DFT results

beta-TiBr3 (P63/mcm), under 1 GPa by LDA → net spin moment 0.00 Bohr magnetons per atom
L12 Ni3Mn, with the lattice vectors of Ni3Pd by PBEsol → net spin moment 1.20 Bohr magnetons per atom; vs experiment: unstrained Ni3Mn (Cu3Au type, Pm-3m): saturation moment per atom = 1.1 μB (0 K, ordered)
CoNiAg (I4mm) by PBEsol+SOC → net spin moment 0.77 Bohr magnetons per atom
TiNbMn2 (P4/mmm) by rev-vdW-DF2 → net spin moment 0.09 Bohr magnetons per atom
CoO (R3m) by PBEsol → net spin moment 0.00 Bohr magnetons per atom
Mn2AlB2 MAB phase (Cmmm), +2% [100] uniaxial strain by PBEsol+SOC → net spin moment 0.15 Bohr magnetons per atom
Ti2AuAg3 (P4mm), with the lattice vectors of Sc2AuAg3 by PBEsol → net spin moment 0.15 Bohr magnetons per atom
Ce2O2Se (P-3m1) by PBEsol+SOC → net spin moment 0.38 Bohr magnetons per atom